near-interface oxygen vacancy in a-Al2O3/a-In3GaZn2O8, 5.2 Å into the amorphous Al2O3 from interface 1
functional: TASK
remark: one site in one model; one charge is only metastable; the same calculation in HSE06 missed its lab check
+1/0 trap level above the valence band edge of amorphous In3GaZn2O8: 2.61 eV

O_i near the a-HfO2/a-In3GaZn2O8 interface, 2.8 Å into the amorphous HfO2 from interface 1, bonded to 3 Hf + 1 O at charge +2, bonded to 3 Hf at charge -2
functional: DFT-HSE06
remark: one site in one model; one charge is only metastable; the glass itself may hold the carrier; the defect moves or rebonds away from this site; this method missed its lab check
+2/0 trap level above the valence band edge of amorphous In3GaZn2O8: -0.28 eV
EC − Et (+2/0, a-In3GaZn2O8): 2.54 eV
+2/0 trap level above the valence band edge of amorphous HfO2: 0.16 eV
EC − Et (+2/0, a-HfO2): 5.39 eV